Computed values

Within r²SCAN + a Boltzmann size-effect model, Ta<sub>3</sub>AlC<sub>2</sub> [P6<sub>3</sub>/mmc] ((11-20) single crystal, in-plane transport perpendicular to [1-100], fully diffuse surface scattering (p = 0)) (remark: not checked against measurements; its bulk resistivity comes from a calculation that missed its lab check) is found to have a ρ<sub>film</sub> (5 nm, 295 K) of 115 μΩ-cm, a ρ<sub>film</sub> (10 nm, 295 K) of 78.7 μΩ-cm and a ρ<sub>film</sub> (20 nm, 295 K) of 57.9 μΩ-cm.
the reaction Mo((CH3)3CN)* + O* → Mo(CH3C(CH2)(CH3)N)* + OH* on Mo(110) was studied in RPBE//rev-vdW-DF2 (remark: a bond is so stretched that an adsorbate may be little more than its pieces; a ligand is bound by another atom than usual; the barrier may be far too high, as the path may not begin at the reactant's lowest pose), where its ΔE‡ from the separately adsorbed reactants equals 2.09 eV.
the C<sub>2</sub>H<sub>2</sub> adsorbate on the Al/Ni-terminated NiAl(110) facet was studied in RPBE//rev-vdW-DF2 (remark: the same calculation in rev-vdW-DF2 missed its lab check), where its ΔE<sub>ads</sub> (negative for stable adsorption) equals -1.46 eV and its formation energy (reference species: CH<sub>4</sub>(g), H<sub>2</sub>(g)) equals 3.07 eV.
the gas-phase reaction SbCl2(OH) → SbCl2 + OH was studied in a collision-limit estimate on PBE0-D3(BJ) (remark: not checked against measurements), where its log10 of the upper-bound first-order rate constant (s⁻¹) in the high-pressure limit at 200 °C equals -20.2, its log10 of the upper-bound first-order rate constant (s⁻¹) in the high-pressure limit at 300 °C equals -13.6 and its log10 of the upper-bound first-order rate constant (s⁻¹) in the high-pressure limit at 400 °C equals -9.0.